{"compound": "Ba5Sb9", "space_group": "Fdd2", "method": "r2SCAN+rVV10", "avg. Bader vol. (Ba) [Å3]": 30.1, "avg. Bader vol. (Sb) [Å3]": 41.8}
{"compound": "C₆H₂N₆O₂", "space_group": "P2₁/c", "method": "r2SCAN+rVV10", "valence-band separation E_v1 − E_v2 [eV]": 0.00}